First-principles data

crystal; symmetry; case; theory; remark; result
orthorhombic Ge3NiY; Cmmm; crystal structure from r2SCAN, cell edges a, c, b in order of increasing length; r2SCAN + SOC + Boltzmann transport with a constant mean free path; "the same calculation in r2SCAN missed its lab check; a component's sign depends on the scattering that is assumed; so anisotropic that a polycrystal's value can lie far from the mean"; "normal Hall coefficient at 295 K (low field along a, negative for n-type conduction) -0.042 ×10⁻¹⁰ m³/C; normal Hall coefficient at 295 K (low field along b, negative for n-type conduction) 4.87 ×10⁻¹⁰ m³/C; 295 K low-field ordinary Hall coefficient (B along c, electrons negative, holes positive) -3.14 ×10⁻¹⁰ m³/C; 295 K ordinary Hall coeff. (low field, avg. over directions, − for electrons, + for holes) 0.562 ×10⁻¹⁰ m³/C"
InGaZnO4 in the amorphous phase; -; "O atom (neighbours In at 2.13 Å (which has 5 O), Ga at 2.17 Å (5 O), In at 2.21 Å (5 O), In at 2.25 Å (6 O); 2.35 Å from the defect) at an O vacancy (charge +2; the missing O was bonded to 3 In and 1 Zn; nearest metals In at 2.2 Å, In at 2.4 Å, Zn at 2.5 Å, In at 2.5 Å and Zn at 3.1 Å)"; r2SCAN with half a core hole; "such values missed their lab check; a learned potential made the glass"; "ΔE_onset (O K-edge XAS, relative to the same atom without the defect) -0.65 eV; O K-edge absorption centroid shift relative to the same atom without the defect -0.64 eV"
an interstitial O2 molecule in amorphous Ga-Zn oxide (Ga:Zn = 1:5); -; at a site beside a void where it rests at charge 0 as a triplet O2 molecule, with O bonded to no metal, and O bonded to Zn at 2.38 Å; HISS; "a learned potential made the glass; not checked against measurements, and a related check on crystals missed; one site in one model"; charge-state transition level (0/−1) under the CBM 1.68 eV
otherwise hydrogen-terminated Si(001) 2x1 surface with rebonded SB-type steps; -; reaction SiHCl3(g) → SiHCl2* + Cl* (dissociative adsorption) at the two atoms of the upper terrace's last dimer (bare Si and bare Si), 4.73 nm² simulation cell; transition-state theory on rev-vdW-DF2//r2SCAN+rVV10; "r2SCAN+rVV10 missed its lab check on barriers; a bare dimer is flat rather than buckled in some state"; log10 of the surface reaction rate constant in s⁻¹, starting from the adsorbed state, at 800 °C 10.6
the gas-phase abstraction Ru(EtCp)2 + OH → Ru(cyclo[C(CH2CH2)CHCHCHCH])(EtCp) + H2O; -; -; PBE0-D3(BJ)//ωB97X-D3(BJ); the same calculation in ωB97M-V missed its lab check on transition metals' reaction enthalpies; ΔH_rxn at 298 K -70.8 kJ mol⁻¹
amorphous SiO2 with 4.1×10¹⁴ OH/cm²; -; "MoO2Cl2 adsorbed on a full inhibitor layer of 2,2,6,6-tetramethyl-3,5-heptanedione (enol) (bound by Hthd + OH* → C11H19O2* + H2O; 1.4 per nm²), 1.45 nm² periodic slab model"; r2SCAN+rVV10; "not checked against measurements; one patch of a glass that a learned potential made; the reference layer relaxed to a lower form; the slab has a lower form"; molecular ΔE_ads (negative for binding) -0.62 eV
TiSi(210) surface step from TiI2* + H* to TiI* + HI* (reaction on the Si-terminated slab, bulk cell b < c < a); -; -; rev-vdW-DF2; "this method missed its lab check; no saddle, and the path may rise further"; activation energy along the proposed path, from separately adsorbed reactants 2.31 eV
corundum (Al2O3); -; C_{i}, charge +3, spin 1/2, about C1 symmetry, nucleus: O with 4 Al at 1.86 to 1.98 Å, 2.44 Å from the atom with the most spin; DD-PBE0 on HSE06 geometries; a lower, rearranged state exists; "a_iso(¹⁷O) -16.2 MHz; ¹⁷O axial hyperfine parameter b with A∥ = a + 2b -6.59 MHz; ¹⁷O NQCC 2.66 MHz; Voronoi spin population of the atom 0.037 electrons"
a-In–Ga–Zn–O with cation ratio In:Ga:Zn = 1:3:6; -; "O atom (bonded to 1 Ga and 3 Zn; to 1 In, 1 Ga and 2 Zn without the defect; 3.33 Å from the defect) at interstitial H (charge +1; as a hydroxyl; nearest metals Ga at 2.3 Å, Zn at 2.5 Å, In at 2.6 Å, In at 2.9 Å and Ga at 2.9 Å)"; HSE06 on r2SCAN geometries; "such values missed their lab check; a learned potential made the glass"; C_Q(¹⁷O) -2.82 MHz
a-In–Ga–Zn–O with cation ratio In:Ga:Zn = 3:2:1; -; "Ga atom (bonded to 6 O; to 5 O without the defect; 3.34 Å from the defect) at interstitial H (charge -1; as a hydroxyl; nearest metals Ga at 2.4 Å, Zn at 2.6 Å, In at 2.7 Å, Ga at 2.8 Å and In at 2.9 Å)"; r²SCAN; "such values missed their lab check; a learned potential made the glass; it may ionize in a larger cell; metals trap two of the electrons, and in HSE06 such forms are almost never as stable as charge +1"; "⁷¹Ga NMR quadrupolar coupling parameter C_Q -10.0 MHz; electric-field-gradient (EFG) asymmetry η 0.82"
B2 AlRu; -; Cr_{Ru}; RPBE; not checked against measurements; "defect relaxation volume 1.6 Å3; solute local moment 2.7 μ_B; change in total magnetic moment due to the defect 2.1 μ_B; slope of the defect formation energy versus biaxial strain in the (001) plane (tensile positive) -20 meV/%; strain derivative of the defect formation energy under uniaxial tension along [100] -7 meV/%"
C in place of N at the 180° domain wall on (21-30) in wurtzite AlN; -; an IDB* with a kink every 2½ cells, whose step moves those kinks, at +4% biaxial strain across the polar axis, charge -1, one defect per 83 Å² of wall; HSE06 on r2SCAN+rVV10 geometries; "not checked against measurements; uncorrected for its images' field, which can attract the wall"; "E_bind (defect–wall, positive when attractive) 0.051 eV; energy difference between the two domains (absolute value) 0.000 eV"